DFT results

[HISS] Zn_In-H complex near the amorphous Al2O3/bixbyite In2O3(001) interface, distance to interface 1: 3.9 Å, bixbyite In2O3 side (remark: one site in one model; a metastable level in HSE06; involves a charge at which the stack's own anions bond to each other; the same calculation in HSE06 missed its lab check): ε(+2/+1) relative to the valence band maximum of bixbyite In2O3 = 1.35 eV